Computed values

HSE predicts that Fe3Al2Sn (space group P-3m1) has a density of electronic states g(E) within roughly 0.2 eV on either side of the Fermi level of 0.287 states/eV per atom, a spin polarisation in the vicinity of the Fermi level of -34.18 % and a largest atomic spin magnetic moment of 2.438 Bohr magnetons.
GGA-PBEsol gives Ru2O3 (ruthenium(III) oxide) (space group Cmcm, no. 63) a density of electronic states g(E) within roughly 0.2 eV on either side of the Fermi level of 0.699 states/eV per atom.
TPSS predicts that CSi4 (space group Imm2) has a density of electronic states g(E) within roughly 0.2 eV on either side of the Fermi level of 0.052 states/eV per atom.
LDA gives Ag4 Al1 (space group R-3m, no. 166) a density of electronic states g(E) within roughly 0.2 eV on either side of the Fermi level of 0.278 states/eV per atom.
r²SCAN predicts that gamma''-NbNi3 (+0.75% biaxial strain in the (001) plane) has a density of electronic states g(E) within roughly 0.2 eV on either side of the Fermi level of 0.401 states/eV per atom, an avg. Fermi velocity vF of 4.198 10⁵ m/s, an energy difference ΔE with respect to the unstrained lattice of 1.244 meV per atom and an average in-plane stress (tensile positive) of 2.349 GPa.
HSE predicts that Au4 Hf2 Pd3 (space group C2/m, no. 12) has a density of electronic states g(E) within roughly 0.2 eV on either side of the Fermi level of 0.236 states/eV per atom.
GGA-PBEsol gives Cu1 S1 Sb1 (space group Pmn21, no. 31) a density of electronic states g(E) within roughly 0.2 eV on either side of the Fermi level of 0.345 states/eV per atom.
GGA-PBEsol predicts that MgHgO2 (space group Pmmn) (on the lattice of MgCdO2) has a density of electronic states g(E) within roughly 0.2 eV on either side of the Fermi level of 0.082 states/eV per atom.
N12 predicts that Hf2 N4 Sc3 (space group R-3m, no. 166) has a density of electronic states g(E) within roughly 0.2 eV on either side of the Fermi level of 0.333 states/eV per atom.
HSE predicts that Co2 Cu3 Pd2 (space group Imm2, no. 44) has a density of electronic states g(E) within roughly 0.2 eV on either side of the Fermi level of 0.284 states/eV per atom, a spin polarisation in the vicinity of the Fermi level of -29.46 % and a largest atomic spin magnetic moment of 2.413 Bohr magnetons.
PBEsol+SOC gives Cu4 Ni1 Pt2 Rh1 (space group I4/mmm, no. 139) (-1.5% biaxial strain in the (001) plane) a density of electronic states g(E) within roughly 0.2 eV on either side of the Fermi level of 1.298 states/eV per atom.
mBEEF gives B2 rhodium aluminide (space group Pm-3m, no. 221) (+1.5% biaxial strain in the (001) plane) a density of electronic states g(E) within roughly 0.2 eV on either side of the Fermi level of 0.308 states/eV per atom, an avg. Fermi velocity vF of 5.038 10⁵ m/s, an energy difference ΔE with respect to the unstrained lattice of 6.605 meV per atom and an average in-plane stress (tensile positive) of 5.988 GPa.
r²SCAN+rVV10 predicts that orthorhombic chromium monoboride (+1.5% shear strain between [001] and [010]) has a density of electronic states g(E) within roughly 0.2 eV on either side of the Fermi level of 0.600 states/eV per atom, an avg. Fermi velocity vF of 3.634 10⁵ m/s, an energy difference ΔE with respect to the unstrained lattice of 1.408 meV per atom and a τ_shear of 3.664 GPa.
GGA-PBEsol gives Pt3 V1 Zn2 (space group P4/mmm, no. 123) (+1.6% biaxial strain in the (001) plane, other dimensions held) a density of electronic states g(E) within roughly 0.2 eV on either side of the Fermi level of 0.544 states/eV per atom, an energy difference ΔE with respect to the unstrained lattice of 10.43 meV per atom and an average in-plane stress (tensile positive) of 7.236 GPa.
GGA-PBEsol gives NiCo3Ge3Si (space group R3) (-2.4% biaxial strain in the (10-10) plane, other dimensions held) a density of electronic states g(E) within roughly 0.2 eV on either side of the Fermi level of 0.404 states/eV per atom, an energy difference ΔE with respect to the unstrained lattice of 20.19 meV per atom and an average in-plane stress (tensile positive) of -12.36 GPa.
r²SCAN+D3(BJ)-ATM predicts that ordered LaCuAl0.5Ga2.5 (space group Amm2, no. 38) (+2.4% uniaxial strain along [001], other dimensions held) has a density of electronic states g(E) within roughly 0.2 eV on either side of the Fermi level of 0.320 states/eV per atom, an energy difference ΔE with respect to the unstrained lattice of 4.957 meV per atom and a uniaxial stress (tension positive) of 3.268 GPa.
rSCAN predicts that Hf4NiGaN2 (space group P-6m2) (on the lattice of Hf4ZnGaN2) has a density of electronic states g(E) within roughly 0.2 eV on either side of the Fermi level of 0.578 states/eV per atom.
r²SCAN+rVV10 gives Ag1 Nb4 Ru5 (space group C2/m, no. 12) a density of electronic states g(E) within roughly 0.2 eV on either side of the Fermi level of 0.552 states/eV per atom.
GGA-PBEsol predicts that Ba1 Ni1 Pb3 (space group I4mm, no. 107) has a density of electronic states g(E) within roughly 0.2 eV on either side of the Fermi level of 0.388 states/eV per atom, a G_VRH of 24.15 GPa, a Young's modulus E in the Hill approximation of 63.06 GPa, an elastic stiffness constant C11 of 89.32 GPa, an elastic stiffness constant C12 of 36.83 GPa and an elastic stiffness constant C13 of 38.08 GPa.
LDA predicts that Ge1 In1 P1 (space group R3m, no. 160) has a density of electronic states g(E) within roughly 0.2 eV on either side of the Fermi level of 0.298 states/eV per atom and an avg. Fermi velocity vF of 8.342 10⁵ m/s.
HSE gives Cr3Si-type trimolybdenum silicide (-4.5% uniaxial strain along [001], other dimensions held) (remark: doubtful) a density of electronic states g(E) within roughly 0.2 eV on either side of the Fermi level of 0.353 states/eV per atom.
HSE predicts that La3 Si2 Zn4 (space group P-62m, no. 189) (on the lattice of Sc3Zn4Si2) has a density of electronic states g(E) within roughly 0.2 eV on either side of the Fermi level of 0.302 states/eV per atom, a G_VRH of 69.13 GPa, a Young's modulus E in the Hill approximation of 183.7 GPa, an elastic stiffness constant C11 of 219.8 GPa, an elastic stiffness constant C12 of 124.4 GPa and an elastic stiffness constant C13 of 170.7 GPa.
r²SCAN gives Sb2 V3 (space group R-3m, no. 166) a density of electronic states g(E) within roughly 0.2 eV on either side of the Fermi level of 0.796 states/eV per atom.
GGA-PBEsol gives Ir2 Ni1 Sn1 (space group P4/mmm, no. 123) (on the lattice of Co2NiSn) a density of electronic states g(E) within roughly 0.2 eV on either side of the Fermi level of 0.700 states/eV per atom, an avg. Fermi velocity vF of 3.781 10⁵ m/s and a largest atomic spin magnetic moment of 0.000 Bohr magnetons.